Calculations on GeSSe (No. 156) (-0.5% strain applied along the [1-100] axis) with PBE+D3(BJ) yield a minimum optical phonon frequency ω_min at the Γ point (imaginary modes negative) of 137.9 1/cm.
Calculations on BaPbSn2O6 (Amm2) with PET-OMAD-S+D3(BJ) (machine-learned potential) yield a minimum optical phonon frequency ω_min at the Γ point (imaginary modes negative) of -35.41 1/cm.